rhombohedral indium gallium zinc oxide [R3m, no. 160], Sn_Zn defect
functional: DD-RSH-CAM
remark: this charge state isn't settled
nearest-neighbour Sn–O distance, charge state +2: 1.96 Å
Sn dopant offset from the lattice site at q = +2: 0.08 Å
nearest-neighbour Sn–O distance, charge state +1: 1.97 Å
Sn dopant offset from the lattice site at q = +1: 0.07 Å

reaction Ni(acac)* + H* → Ni* + Hacac* on Si-terminated NiSi2(111), Hacac: acetylacetone (enol), acac: acetylacetonate
functional: harmonic transition-state theory on r2SCAN+rVV10//rev-vdW-DF2
remark: the same calculation in rev-vdW-DF2 missed its lab check on barriers; the barrier may be far too high, as the path may not begin at the reactant's lowest pose; only an estimate, as no saddle converged
lg(k_f/s⁻¹) at 200 °C, site-normalised, unit coverages: -3.9
lg(k_f/s⁻¹) at 300 °C, site-normalised, unit coverages: -0.6
lg(k_f/s⁻¹) at 400 °C, site-normalised, unit coverages: 1.7
log10 of the reverse rate constant in s⁻¹ at 300 °C, per site at unit coverages: 4.3

Ta adatom on Al/Ta-terminated D022 Al3Ta(112), surface reconstruction not considered
functional: GGA-PBEsol
remark: the same calculation in r2SCAN missed its lab check on pure metals' adatoms; its lowest form is Ta on Al's site plus Al adatom; a lower path may exist
E_m (∥ [111̄]): 2.12 eV
diffusion activation energy parallel to [111̄], including the defect formation energy, for the stoichiometric crystal at 300 °C: 3.83 eV
hopping barrier along [111̄] measured from the deepest metastable state on the hop path: 0.56 eV
migration barrier across [111̄]: 2.13 eV
activation energy for diffusion perpendicular to [111̄] (formation + migration), stoichiometric crystal at 300 °C: 3.84 eV
diffusion barrier across [111̄] measured from the lowest-energy metastable state on the pathway: 0.49 eV

the aqueous cleavage of the Si-H bond of SiH(SiH3)2-H (a cluster model of silicon) by water, 3 further explicit waters, in pure water, associative path
functional: PBE0-D3(BJ)/SMD//B3LYP-D4
remark: this method missed its lab check
ΔG‡(25 °C, largest rise from reactants or any earlier minimum): 118.0 kJ mol⁻¹
log10 of the reaction rate per bond in 1/s from the Eyring equation for pure water at 25 °C: -7.9